- MoNaF4 in No. 14, temperature: 300: Boltzmann equation in r²SCAN r2SCAN average phonon linewidth-to-frequency ratio at 300 K 8.2 %
- Sn2O(PO4)2 in Pnma: DFT-r2SCAN net magnetic moment μ 0.00 μ_B/atom